First-principles data

According to DFT (PBEsol), cubic MnCo7 intermetallic [Fm-3m] (ε_biax = -0.5% in the (110) plane) has a density of states within about 0.2 eV of the Fermi level of 1.389 states/eV per atom, a spin polarisation near the Fermi level of -26.45 %, a largest spin moment on one atom of 2.027 μB, an energy relative to the unstrained cell of 0.610 meV/atom and a mean in-plane stress, positive in tension of -2.024 GPa.

According to hybrid DFT (HSE06), Ca2Au2AsSb [P3m1] (+3% biaxial strain in the (0001) plane) has a density of states within about 0.2 eV of the Fermi level of 0.035 states/eV per atom.